Simulation summary

methyl-functionalized amorphous SiO2 (model of SiOCH) with 2.8 Si-CH3/nm² and 1.4 OH/nm², WCl5 adsorbed, 1.45 nm² periodic slab, gas held at 10 Pa; transition-state theory on rev-vdW-DF2//r2SCAN+rVV10 (remark: not checked against measurements; one patch of a glass that a learned potential made; the slab may have a lower form); log10 θ_mol,eq (fractional, non-reactive) at 250 °C -7.4
amorphous TiO2 surface with an OH density of 4.1 nm⁻², tricarbonyl(trimethylenemethane)ruthenium adsorbed on a full inhibitor layer of pyridine (bound by pyridine + H* → C5H6N*; 1.4 per nm²), 1.46 nm² periodic slab, gas held at 10 Pa; transition-state theory on r2SCAN+rVV10 (remark: not checked against measurements; one patch of a glass that a learned potential made; the reference layer relaxed to a lower form; with estimated vibrations); log10 θ_mol,eq (fractional, non-reactive) at 250 °C -7.3
amorphous Ta2O5 with 4.7 OH per nm², MoCl5 adsorbed, 1.27 nm² cell, gas at 10 Pa; transition-state theory on rev-vdW-DF2//r2SCAN+rVV10 (remark: not checked against measurements; includes a surface proton's move; one patch of a glass that a learned potential made; the slab has a lower form); log10 θ_mol,eq (fractional, non-reactive) at 250 °C 0.0
amorphous Al2O3 surface with an OH density of 7.2 nm⁻², tetrakis(dimethylamido)molybdenum adsorbed on a full inhibitor layer of bis(dimethylamino)dimethylsilane (bound by SiMe2(NMe2)2 + H* → SiC4H12N* + C2H7N; 1.8 per nm²), less one molecule per cell,, 1.11 nm² periodic slab, gas held at 10 Pa; transition-state theory on r2SCAN+rVV10 (remark: not checked against measurements; its electronic state is in doubt; one patch of a glass that a learned potential made; the slab has a lower form; with estimated vibrations); log10 θ_mol,eq (fractional, non-reactive) at 250 °C -5.2
AlN(0001) with 0.75 ML NH2 + 0.25 ML NH3 on the surface Al atoms, dicarbonyl(cyclopentadienyl)(ethyl)ruthenium adsorbed, 1.00 nm² periodic slab, gas held at 10 Pa; transition-state theory on rev-vdW-DF2//r2SCAN+rVV10 (remark: not checked against measurements; the polar slab has an unscreened field); log10 θ_mol,eq (fractional, non-reactive) at 250 °C -9.5
Ru(0001)-(1×1)-H with H in fcc sites, MoO2Cl2 adsorbed, 1.01 nm² periodic slab, gas held at 10 Pa; transition-state theory on rev-vdW-DF2//r2SCAN+rVV10 (remark: not checked against measurements; another reaction may be faster); log10 θ_mol,eq (fractional, non-reactive) at 250 °C -9.5
bare (100) face of TiN, bis(ethylbenzene)molybdenum adsorbed on a full inhibitor layer of aniline (bound by aniline → C6H6N* + ½ H2; 4.5 per nm²), 1.78 nm² periodic slab, gas held at 10 Pa; transition-state theory on r2SCAN+rVV10 (remark: not checked against measurements; a structure isn't fully relaxed; with estimated vibrations); log10 θ_mol,eq (fractional, non-reactive) at 250 °C -8.8
clean tungsten (110) surface, MoCl5 adsorbed on a full inhibitor layer of 1,3-dimethylimidazol-2-ylidene (bound by IMe → C5H7N2* + ½ H2; 3.4 per nm²), less one molecule per cell,, 1.48 nm² periodic slab, gas held at 10 Pa; transition-state theory on optB88-vdW//r2SCAN+rVV10 (remark: not checked against measurements; with estimated vibrations); log10 θ_mol,eq (fractional, non-reactive) at 400 °C 0.0
amorphous HfO2 surface with an OH density of 6.7 nm⁻², (cyclopentadienyl)tris(dimethylamido)hafnium adsorbed on a full inhibitor layer of iodoethane (bound by EtI → C2H5* + I*; 1.7 per nm²), less one molecule per cell,, 1.19 nm² periodic slab, gas held at 10 Pa; transition-state theory on HSE06-D3(BJ)//r2SCAN+rVV10 (remark: not checked against measurements; one patch of a glass that a learned potential made; with estimated vibrations); log10 θ_mol,eq (fractional, non-reactive) at 250 °C -0.6
monoclinic ZrO2(-111), hydroxylated (4.5 bridging OH per nm²), H2O adsorbed on a full inhibitor layer of butanal (bound by butanal + H* → C4H9O*; 3.0 per nm²), 1.33 nm² periodic slab, gas held at 10 Pa; transition-state theory on HSE06-D3(BJ)//r2SCAN+rVV10 (remark: r2SCAN+rVV10 missed its lab check on layers' densities and losses); log10 θ_mol,eq (fractional, non-reactive) at 250 °C -1.4
bare Mo(110), MoCl5 adsorbed on a full inhibitor layer of pinacolborane (bound by HBpin → BC6H12O2* + ½ H2; 2.6 per nm²), 1.54 nm² cell, gas at 10 Pa; transition-state theory on r2SCAN+rVV10 (remark: not checked against measurements; each molecule is taken to wait as the bound ion; the adsorbed precursor is ionized, so this holds only at about one per cell; with estimated vibrations); log10 θ_mol,eq (fractional, non-reactive) at 400 °C 0.0
Cu2O(100) with 5.6 bridging OH per 100 Å² (model for the native oxide on copper), HfI4 adsorbed, 1.43 nm² periodic slab, gas held at 10 Pa; transition-state theory on HSE06-D3(BJ)//r2SCAN+rVV10 (remark: not checked against measurements; includes a rearrangement of the surface); log10 θ_mol,eq (fractional, non-reactive) at 250 °C 0.0
clean copper (111) surface, RuO4 adsorbed on a full inhibitor layer of benzenethiol (bound by PhSH → C6H5S* + ½ H2; 5.4 per nm²), less one molecule per cell,, 1.48 nm² periodic slab, gas held at 10 Pa; transition-state theory on optB88-vdW//r2SCAN+rVV10 (remark: not checked against measurements; it binds more strongly between the inhibitors; the adsorbed precursor is ionized, so this holds only at about one per cell; with estimated vibrations); log10 θ_mol,eq (fractional, non-reactive) at 250 °C -4.1
Si(100)-(2×1), with one Cl on each dimer atom, Si2H6 adsorbed, 1.18 nm² cell, gas at 10 Pa; transition-state theory on optB88-vdW//r2SCAN+rVV10 (remark: not checked against measurements; a lower, reacted state exists); log10 θ_mol,eq (fractional, non-reactive) at 250 °C -8.2
amorphous Si3N4 with 4.3 NH2 and 4.3 NH per nm², bis(ethylcyclopentadienyl)ruthenium adsorbed on a full inhibitor layer of trichloro(propyl)silane (bound by Si(nPr)Cl3 + H* → SiC3H7Cl2* + HCl; 2.6 per nm²), 1.16 nm² cell, gas at 10 Pa; transition-state theory on ωB97M-V//r2SCAN+rVV10 (remark: not checked against measurements; one patch of a glass that a learned potential made; the slab has a lower form; with estimated vibrations); log10 θ_mol,eq (fractional, non-reactive) at 250 °C -5.4
native-oxide model for ruthenium consisting of a disordered RuO2 layer on Ru(0001) with 3.8 OH per square nanometre, RuO4 adsorbed, 1.57 nm² periodic slab, gas held at 10 Pa; transition-state theory on optB88-vdW//r2SCAN+rVV10 (remark: not checked against measurements; a structure isn't fully relaxed; includes a rearrangement of the surface; its electronic state is in doubt; one patch of a glass that a learned potential made); log10 θ_mol,eq (fractional, non-reactive) at 250 °C 0.0
amorphous WO3 with 4.1 OH/nm² (model of the native oxide on W), tetrakis(dimethylamido)hafnium adsorbed on a full inhibitor layer of acetic acid (bound by AcOH + OH* → C2H3O2* + H2O; 3.4 per nm²), less one molecule per cell,, 1.46 nm² periodic slab, gas held at 10 Pa; transition-state theory on rev-vdW-DF2//r2SCAN+rVV10 (remark: not checked against measurements; one patch of a glass that a learned potential made; with estimated vibrations); log10 θ_mol,eq (fractional, non-reactive) at 250 °C -7.0